DFT results

LAK on r2SCAN geometries run on amorphous In-Ga oxide (In:Ga = 1:5), Ga atom (bonded to 4 O; 3.22 Å from the defect) at interstitial H (charge +1; as a hydroxyl; nearest metals Ga at 2.3 Å, Ga at 2.5 Å, Ga at 2.6 Å, Ga at 3.0 Å and Ga at 3.2 Å) (remark: such values missed their lab check; a learned potential made the glass) finished: quadrupole coupling C_Q of ⁷¹Ga = -19.6 MHz